First-principles data

formula, symmetry, system, theory, remark, result
VSn₂Se₆, "R3̄, no. 148", "nanosheet, layer count 1", r2SCAN+D3(BJ), not the ground state; doubtful, work function φ 5.95 eV
Pd6Au2Ag, C2/m, -, r²SCAN, -, average DOS within approximately ±0.2 eV of the Fermi level 1.051 states/eV per atom
InGa₃Te₂Se₂, "Cm, no. 8", "nanosheet, layer count 1", LDA, doubtful: it includes the strain energy of another functional's geometry, heat of formation -0.34 eV per atom
SrInP, "P4/nmm, no. 129", "(110) surface, 9.1 Å thick", vdW-DF-C09, -, work function φ 3.55 eV
ZrRhCuSi₂, "I4̄m2, no. 119", "Zr_Cu⁰, simulation box of 25 atoms", HISS, -, average DOS within approximately ±0.4 eV of the Fermi level 0.226 states/eV per atom
ordered As₂S₁.₅Te₁.₅, -, "P_Te (6-fold site) in a sheet, on 1 of 6 sublattice sites", PBEsol+D3(BJ), doubtful: it includes the strain energy of another functional's geometry, substitutional energy 0.57 eV
Cs₄H₂FBr, "Pmmm, no. 47", -, HSE, -, calculated band gap E_g 3.75 eV
Fe₂Ir₅Ni₂, -, "(001)-oriented slab, about 11 Å thick, orientation given in the ordered crystal's axes, with manganese in place of the outermost iron", vdW-DF-C09, -, magnetic moment 0.64 μB/atom
Ba₂Mg₃Al, "R3̄m, no. 166", "Mg_Ba⁰, 24-atom cell, μ_i = μ_i(pure element)", r²SCAN, -, energy of formation 0.92 eV
Fe₃Sn₄, "C2/m, no. 12", "V_Sn⁰ (site 1 of 2), 28-site supercell, μ_Fe at the Fe-rich limit", PET-OMat-S (machine-learned potential), -, energy of formation 1.98 eV
YBiO₄, "P2/c, no. 13", "(001) surface, 8.2 Å thick", HISS, -, calculated smallest direct gap 3.454 eV
Sr₄HfCoO₈, "Cmmm, no. 65", "V_O⁰ (next to 1 Hf), simulation box of 28 atoms", HSE, "doubtful: a hybrid seldom loses a moment, so this one has probably kept a false state from its start", calculated widest band gap in the vicinity of the Fermi level 3.359 eV; calculated energy separation between the highest filled and lowest empty states 3.359 eV; total spin moment per cell 0.000 μB; largest atomic spin magnetic moment 0.000 μB
MgCu₂SiS₂TeSe, "Cm, no. 8", -, r²SCAN, -, θ_D from elastic constants 302.5 K
Cu5Al4, I4/mmm, "(110) surface, 5.6 Å film", HISS, "doubtful: the k-mesh, or the interpolation on it, may be too coarse", work function φ 4.34 eV
Ga4Al2P3As3, P-4m2, "Sn substituting for Ga (site 1 of 2), 1 in 16", HSE, -, calculated widest band gap in the vicinity of the Fermi level 1.630 eV; calculated energy separation between the highest filled and lowest empty states 0.000 eV
IrPt2Ni9, P4/mmm, -, GAM, -, average DOS within approximately ±0.4 eV of the Fermi level 1.365 states/eV per atom; DOS spin polarization near E_F -64.84 %; largest atomic spin magnetic moment 0.960 μB
BaPt₂CuGa₄, "R3̄m, no. 166", "(101̄0) surface, 3.7 Å thick", r2SCAN+SOC, -, average DOS within approximately ±0.2 eV of the Fermi level 0.516 states/eV per atom
Au₃InGaSb, "P2₁/m, no. 11", "(100) surface, 7.7 Å thick", rev-vdW-DF2, doubtful, work function φ 4.50 eV
La5Ga2, C2/c, "(001) surface, 8.7 Å film", r²SCAN, -, γ_surf 0.82 J/m2
Pd₂B, "Pnnm, no. 58", "Ti_Pd, on 1 of 16 sublattice sites", HSE, -, average DOS within approximately ±0.4 eV of the Fermi level 0.215 states/eV per atom
Ge2SSe, -, "neutral Se vacancy in a sheet, 32-atom cell", EV93, -, ionization potential (IP) 4.01 eV
NaPSe₃, "C2/m, no. 12", "(010) surface, 11.5 Å thick", GGA-PBEsol, -, electron affinity χ 3.32 eV
Pb₂SnSSe₂, "Imm2, no. 44", "(100) surface, 4.2 Å thick", N12, -, ionization potential (IP) 4.40 eV
Mn₄ZnGaC₂, "P6̄m2, no. 187", "(112̄0) surface, 4.3 Å thick", GGA-PBEsol, -, average distance from each atom to its closest neighbor 2.028 Å; film thickness (nucleus to nucleus) 2.876 Å; minimum interatomic distance 1.847 Å